compound; symmetry; case; functional; E_strain [meV/atom]; half-trace of the in-plane stress tensor (compression negative) [GPa]
monoclinic TaVO5; P2/m, #10; +1% equibiaxial strain in (001); PBEsol; 0.346; 0.619
Sr2HfZrO6; P4/mcc; +0.75% biaxial strain in the (001) plane; PBE; 1.263; 2.054